Computed values

compound & space group & case & theory & remark & result \\
\hline
Si₀.₅Ge₀.₅(100)-(2×1) with the dangling bond of each dimer atom saturated by one Cl & - & reaction Cl* + SiH2Cl2 → H* + SiHCl3, in-plane cell area 1.22 nm², pressure of the gas 10 Pa & transition-state theory on optB88-vdW//r2SCAN+rVV10 & r2SCAN+rVV10 missed its lab check on sticking probabilities; one random arrangement of the alloy & Arrhenius activation energy of the reaction from the adsorbed state (250 °C) 1.25 eV; log10 of the rate constant of the reaction from the adsorbed state in s⁻¹ (250 °C) -0.7; log10 of the reverse rate constant in s⁻¹ (250 °C) -2.8; log10 of the reaction probability per collision (250 °C) -14.0 \\
tetragonal CaRh₂Ge₂ & I4/mmm & - & PBEsol + Boltzmann transport & the same calculation in r2SCAN missed its lab check & phonon-limited resistivity at 373 K (along a) 22.2 μΩ cm; phonon-limited resistivity at 373 K (along c) 11.3 μΩ cm; phonon-limited resistivity at 373 K (averaged over directions) 16.8 μΩ cm \\